monoclinic Ti-Mo compound Ti2Mo3(100) surface (C2/m), 6.3 Å slab by LDA -> vacuum work function 3.61 eV
Co-Fe compound CoFe, thin film exposing the (001) face, approximately 8 Å thick, {110} in cubic notation, with ruthenium replacing the outermost iron by r2SCAN -> vacuum work function 4.89 eV